DFT results

[HSE06] Hf2Pt2ZnHg (space group C2/m, monoclinic): near-Fermi-level density of states (DOS, window half-width ≈ 0.2 eV) = 0.247 states/eV per atom, G_VRH = 67.51 GPa, E_Hill = 178.3 GPa, Hill-averaged Poisson ratio = 0.321, polycrystalline P-wave velocity = 4.050 km s⁻¹, polycrystalline transverse sound velocity = 2.081 km s⁻¹
[PBEsol+DMFT] MgZr2Rh (space group P4mm, tetragonal), uniaxial [110] strain of +0.5%: largest persistent d-electron local moment in the paramagnet = 0.038 Bohr magnetons, largest instantaneous d-shell magnetic moment = 1.131 Bohr magnetons, mass enhancement m*/m = 1.018
[evGW@r2SCAN] Li5PS (space group P4/mmm, tetragonal): theoretical E_g (direct) = 3.708 eV
[r2SCAN+rVV10] MnFe2Co3 (space group P4/mmm, tetragonal), (110) plane strained biaxially by -1.2%: near-Fermi-level density of states (DOS, window half-width ≈ 0.2 eV) = 0.174 states/eV per atom, spin polarisation in the vicinity of the Fermi level = 67.27 %, maximum local spin moment = 3.329 Bohr magnetons, energy relative to the unstrained structure = 4.810 meV/atom, average of the two in-plane principal stresses (tension taken as positive) = -5.817 GPa